Mg4IrAuIn2 (P-6m2) / MACE-MPA-0 (machine-learned potential) / formation enthalpy -0.32 eV per atom
LuTeF (Cmcm) / PET-MAD-S 1.6+D3(BJ) (machine-learned potential) / formation enthalpy -2.82 eV per atom
As2STe2 (#10) / PBEsol+D3(BJ) (remark: doubtful: it includes the strain energy of another functional's geometry) / formation enthalpy -0.04 eV per atom
TaPd7 (I4/mmm) / TM (remark: doubtful: it includes the strain energy of another functional's geometry) / formation enthalpy -0.31 eV per atom
Mo2Co2Al (#71) / GGA-PBEsol / formation enthalpy 0.00 eV per atom
CsRbPdSi2 (P3m1) / GGA-PBEsol / formation enthalpy 0.04 eV per atom
CaYSe2 (P4/mmm) / RPA@r2SCAN (remark: doubtful: it includes the strain energy of another functional's geometry) / formation enthalpy -2.09 eV per atom
Mg3Pt3Al2 (#71) / PET-OMat-S (machine-learned potential) / formation enthalpy -0.77 eV per atom
La2YSnSb (#26) / r²SCAN / formation enthalpy -1.07 eV per atom
V7Ir (I4/mmm) / GGA-PBEsol / formation enthalpy -0.28 eV per atom
Ni6Au2SnPb11 (#6) / SOGGA11 (remark: doubtful: it includes the strain energy of another functional's geometry) / formation enthalpy -0.07 eV per atom
Mn3Au4In (I4/mmm) / GGA-PBEsol (remark: not the ground state) / formation enthalpy 0.00 eV per atom
Pt3Cu5 (#65) / r²SCAN / formation enthalpy -0.15 eV per atom
Tl2In2SbTe3 (#44) / GGA-PBEsol / formation enthalpy -0.16 eV per atom
Hf4MoGa (#124) / HSE / formation enthalpy -0.13 eV per atom
Ga7P5As2 (I-4m2) / r²SCAN / formation enthalpy -0.50 eV per atom